Calculated properties

crystal & symmetry & system & theory & remark & result \\
\hline
beta-gallium oxide & C2/m & substitutional fluorine impurity at the oxygen site paired with a gallium vacancy, charge 0, spin 1, on the Ga site with 4 O at a mean 1.84 Å and the O site with 3 Ga at a mean 1.91 Å, about C1 symmetry, nucleus: F with 2 Ga at 1.95 to 1.97 Å, part of the defect, 7.39 Å from the atom with the most spin & r2SCAN on HSE06 geometries & - & site spin magnetisation (Voronoi-cell integration) 0.001 electrons \\
cubic gallium phosphide & - & substitutional oxygen impurity at the phosphorus site paired with a substitutional tellurium impurity at the phosphorus site, charge +1, spin 1/2, about C1 symmetry, nucleus: Te with 4 Ga at 2.63 to 2.67 Å, part of the defect, 4.43 Å from the atom with the most spin & DD-PBE0 on HSE06 geometries & this charge is never the stable one & site spin magnetisation (Voronoi-cell integration) 0.011 electrons \\
rutile titanium dioxide & - & substitutional technetium impurity at the titanium site, charge +2, spin 1/2, about C2 symmetry, nucleus: Ti with 6 O at 1.93 to 2.07 Å, 3.63 Å from the atom with the most spin, mean of 4 alike & PBEsol on HSE06 geometries & - & site spin magnetisation (Voronoi-cell integration) 0.012 electrons \\
HZO (HfZrO$_4$) & Pc & substitutional lanthanum impurity at the zirconium site paired with a substitutional tungsten impurity at the hafnium site, polar orthorhombic phase, Hf and Zr in alternate (001) planes, charge -3, spin 1, about C1 symmetry, nucleus: O with 2 Zr at 2.00 to 2.10 Å and 1 W at 2.07 Å, 2.07 Å from the atom with the most spin & r2SCAN on HSE06 geometries & - & site spin magnetisation (Voronoi-cell integration) 0.075 electrons \\
cubic Y2O3 & Ia-3 & F on O's site next to Hf on Y's site, charge -1, spin 1/2, on the Y site with 6 O at a mean 2.28 Å, about C1 symmetry, nucleus: Hf with 5 O at 2.05 to 2.43 Å, part of the defect, 3.96 Å from the atom with the most spin & PBEsol on HSE06 geometries & - & site spin magnetisation (Voronoi-cell integration) 0.007 electrons \\
magnesium oxide (MgO) & Fm$\bar{3}$m & substitutional gallium impurity at the magnesium site paired with a substitutional scandium impurity at the magnesium site, charge +1, spin 1/2, about C2v symmetry, nucleus: Sc with 6 O at 2.09 to 2.12 Å, part of the defect, 3.07 Å from the atom with the most spin & PBEsol on HSE06 geometries & this charge is never the stable one & site spin magnetisation (Voronoi-cell integration) 0.002 electrons \\
diamond-cubic germanium & Fd$\bar{3}$m & substitutional copper, at the measured lattice, charge 0, spin 1/2, about Cs symmetry, nucleus: Ge with 4 Ge at 2.45 to 2.46 Å, 3.99 Å from the atom with the most spin, mean of 2 alike & PBEsol on HSE06 geometries & probably depends on the cell's size; sensitive to the k-mesh & site spin magnetisation (Voronoi-cell integration) 0.032 electrons \\
4H-silicon carbide & - & substitutional iridium impurity at the silicon site, 4H polytype, charge 0, spin 1/2, on the hexagonal site of Si, about Cs symmetry, nucleus: Si with 4 C at 1.88 to 1.89 Å, 3.11 Å from the atom with the most spin & r2SCAN on HSE06 geometries & - & site spin magnetisation (Voronoi-cell integration) 0.025 electrons \\
hafnium oxide (HfO$_2$) & Pca2$_1$ & substitutional strontium impurity at the hafnium site paired with a substitutional yttrium impurity at the hafnium site, charge 0, spin 1/2, about C1 symmetry, nucleus: Hf with 7 O at 2.06 to 2.27 Å, 2.1 Å from the atom with the most spin & DD-PBE0 on HSE06 geometries & a lower, rearranged state exists; the electron may be partly the host's own & site spin magnetisation (Voronoi-cell integration) -0.011 electrons \\
beta-silicon nitride & P6$_3$/m & substitutional aluminum impurity at the silicon site paired with a substitutional boron impurity at the silicon site, charge -1, spin 1/2, about Cs symmetry, nucleus: Si with 4 N at 1.73 to 1.76 Å, 3.22 Å from the atom with the most spin, mean of 2 alike & DFT-HSE06 & - & site spin magnetisation (Voronoi-cell integration) 0.000 electrons; N$_d$↑ − N$_d$↓ in the atom's PAW sphere 0.001 electrons \\
zircon-type hafnium silicate & - & substitutional cobalt impurity at the hafnium site, charge 0, spin 5/2, about Cs symmetry, nucleus: Hf with 8 O at 2.08 to 2.28 Å, 3.84 Å from the atom with the most spin & PBEsol on HSE06 geometries & - & site spin magnetisation (Voronoi-cell integration) -0.004 electrons \\
wurtzite gallium nitride & - & substitutional germanium impurity at the gallium site paired with a substitutional manganese impurity at the gallium site, charge 0, spin 5/2, about C1 symmetry, nucleus: Mn with 4 N at 2.06 to 2.11 Å, part of the defect and with the most spin & r2SCAN on HSE06 geometries & - & site spin magnetisation (Voronoi-cell integration) 4.480 electrons \\